DFT results

Al₃Cu₇ (C2/m, #12); DFT (r2SCAN); DOS within ~0.2 eV of EF: 0.250 states/eV per atom
hexagonal CoGeMn (P6₃/mmc, #194), lead incorporated on the manganese sublattice, 1 out of 12; r2SCAN+rVV10; substitutional energy: 3.9 eV
CaGe₂Pd₃ (P6₃/mmc, #194), neutral palladium-site vacancy (12-fold site), 36-site supercell; MVS; DOS within ~0.4 eV of EF: 0.422 states/eV per atom
AlMg₂Zn₂(1 0 0) slab (P4/mbm, #127), 13.2 Å slab; DFT (r2SCAN); calculated E_gap: 0.0 eV
Ti₆V₇ (R3̄m, #166), neutral titanium-site vacancy (14-fold site), 52-site supercell; DFT-LDA; DOS within ~0.4 eV of EF: 1.776 states/eV per atom
Ge₃La₂Mg₆ (P6̄2m, #189); r2SCAN+SOC; DOS within ~0.4 eV of EF: 0.191 states/eV per atom
HfSi₂Ta₂Ti (Pmc2₁, #26); DFT (PBEsol); calculated E_gap: 0.0 eV
Ru2Rh3Co5 (P3m1), Ni substituting for Ru (site 2 of 2), 25% Ni; DFT (r2SCAN); unit cell dimension a: 2.624 Å; c lattice constant: 20.66 Å; mean dopant-site bond length (CN = 12): 2.576 Å; change in average atomic volume: -1.089 %
HgS₃Te₂Zn₄(0 1 0) slab (Cm, #8), 4.1 Å slab; optPBE-vdW (remark: doubtful: it includes the strain energy of another functional's geometry); E_surf: 0.3 J m-2
GeS₂ (Fdd2, #43), platinum incorporated on the germanium sublattice (site 2 of 2), 1 out of 12; WC; calculated HOMO-LUMO energy gap ΔEHL: 0.543 eV
Al₂GaIn₃P₆ (Cm, #8), neutral phosphorus-site vacancy (site 6 of 6), vs. pure elements, 36 atoms/cell; r2SCAN+rVV10; defect formation enthalpy ΔHf: 3.1 eV
F₄Zr, neutral fluorine-site vacancy in a sheet, 40-site supercell; HSEsol; ionization potential (IP): 3.7 eV
S₃Sb₂, 2D slab; DFT (r2SCAN); E_vac − E_CBM: 4.1 eV
geikielite (MgO₃Ti) (R3̄, #148), chromium incorporated on the titanium sublattice, 1 out of 8; DFT (PBEsol); total magnetic moment per cell: 2 μB; maximum site-projected spin moment: 1.646 μB
Hf2TaSe3Te3 (P3m1), neutral Te vacancy (site 1 of 3), 36-atom cell, from the pure elements; HSE06+D3(BJ) (remark: doubtful: it includes the strain energy of another functional's geometry); defect formation enthalpy ΔHf: 3.7 eV
Cu3Au-type Ir₃Nb, bismuth incorporated on the iridium sublattice, 1 out of 24; optPBE-vdW; substitutional energy: 3.4 eV